First-principles data

When the gas-phase electron-impact dissociative ionization e + GeCl2(OH) → GeCl(OH)⁺ + Cl + 2e is calculated with B2GP-PLYP-D3(BJ)//ωB97X-D3(BJ) (remark: not checked against measurements), the thermochemical threshold energy at 0 K is 11.75 eV.
We ran LC-ωPBE-D3(BJ)/SMD//B3LYP-D4 with no outer waters on the aqueous conversion of [Ga(C2H6O2)(H2O)4]³⁺ (octahedral, singlet, ligand bound by 2 alcohol OH, protonated at coordinated alcohol O ×2) to [Ga(C2H6O2)(H2O)5]³⁺ (octahedral, singlet, ligand bound by 1 alcohol OH, protonated at alcohol O and coordinated alcohol O) (balanced by liquid water; ligand, in any protonation state: ethylene glycol) (remark: not checked against measurements) and found that its standard Gibbs energy change at 25 °C is -4.4 kJ/mol.
We ran r2SCAN+rVV10 on an F atom (in C2H2F3O2; bonded to C; one of 3 alike) of reacted CF3COOH (turned into C2H2F3O2 (with H from the slab, on Ru)) on Ru(0001) surface with a monolayer of hydrogen adsorbed at fcc hollow sites (areal coverage of 0.99 per square nanometer) (remark: other products may be lower) and found that its bond length F-C is 1.34 Å and its height above the adsorbate-free surface's top heavy atom is 3.5 Å.
When the gas-phase reaction [GaH2Cl]2 → 2 GaH2Cl is calculated with a collision-limit estimate on CCSD(T)//PBE0-D3(BJ) (remark: not checked against measurements), the log10 of an upper bound on the high-pressure rate constant in s⁻¹ (200 °C) is 6.0, the log10 of an upper bound on the high-pressure rate constant in s⁻¹ (300 °C) is 8.0 and the log10 of an upper bound on the high-pressure rate constant in s⁻¹ (400 °C) is 9.4.
We ran RPBE ΔSCF on r2SCAN+rVV10 geometries on a C atom (in C4H9S; bonded to 2 H, C and S) of reacted BuSH (split into C4H9S (on Ru) and H (on Ru)) on bare RuAl(110) (coverage 1.00 per nm²) (remark: its lab check passed, but had no case like this; other products may be lower) and found that its core-level C 1s binding energy (from the Fermi level, calibrated to one measured line) is 284.48 eV.
We ran r2SCAN-D4//ωB97X-D3(BJ) on gaseous SiMe(OEt)2 (name: diethoxo(methyl)silicon) (remark: not checked against measurements) and found that its vertical ionization energy is 7.27 eV, its adiabatic ionization energy is 5.86 eV, its vertical electron affinity is 0.30 eV, its adiabatic electron affinity is 0.98 eV and its anion vertical detachment energy is 1.74 eV.
We ran RPBE//r2SCAN+rVV10 on the reaction Al* + 3 F* + 2 Hacnac(g) → Al vacancy + AlF(acnac)2(g) + 2 HF(g) (acnac = 4-iminopent-2-en-2-olate) at a top Al atom (originally bonded to 3 O and 3 F) on fluorinated α-Al2O3(0001), with 15.3 F per nm² (1.37 nm² cell) (remark: r2SCAN+rVV10 missed its lab check on which materials etch) and found that its overall reaction energy per atom removed is 2.14 eV.
When a free pair of neutral beryllium and oxygen atoms (different orbitals for different spins, lowest state found) is calculated with scalar-relativistic CCSD(T) (remark: unlike r2SCAN's), the net number of unpaired spins (0.15 Å apart) is 2.